Simulation summary

| Compound | System | Theory | Remark | Result |
|---|---|---|---|---|
| a-InZnO (In:Zn = 2:1) | O atom (bonded to 3 In and 1 Zn at 2.02 to 2.34 Å), defect-free quenched configuration #6 | LAK on r2SCAN geometries | such values missed their lab check; a learned potential made the glass | quadrupole coupling C_Q of ¹⁷O 4.49 MHz |
| non-crystalline In–Ga–Zn oxide with [In]:[Ga]:[Zn] = 3:1:1 | In atom (bonded to 6 O; 3.62 Å from the defect) at an O vacancy with one H 2.8 Å away (charge -1; as H on metal; the missing O was bonded to 3 In and 1 Ga; the metals nearest to the vacant site are Ga at 1.4 Å, In at 2.0 Å, In at 2.5 Å, In at 3.6 Å and Ga at 3.9 Å) | LAK on r2SCAN geometries | such values missed their lab check, which had only other elements; a learned potential made the glass; metals trap two of the electrons, and in HSE06 such forms are almost never as stable as charge +1 | quadrupole coupling C_Q of ¹¹⁵In -108 MHz |
| single Fe adatom at a densely packed step edge of Nb(110) | - | r2SCAN+rVV10 | this method missed its lab check on barriers; the adatom is metastable, as it's lower once it enters or rearranges the surface; the slab's magnetism may be an artefact | hopping barrier on the upper terrace 0.274 eV; hopping barrier along the step's foot 0.368 eV; barrier for descending the step by exchange, from its upper edge 0.361 eV; Ehrlich-Schwoebel barrier by exchange (descent saddle less terrace saddle) 0.103 eV |
| substrate-free ZrO2 film 6 cation layers thick, cut parallel to the (101) plane of the tetragonal P42/nmc crystal | 1 Mg on Zr sites and 1 O vacancy per 45 Å² cell, dopants in the innermost layers, clean surfaces, indices of the 3.6 × 3.6 × 5.2 Å bulk cell | one-shot HSE06 on r2SCAN+rVV10 orbitals and geometries | not checked against measurements; the doped film is only metastable; includes a rearrangement of a face | solution energy (taking up rock-salt MgO and giving off monoclinic ZrO2) 1.070 eV per Mg |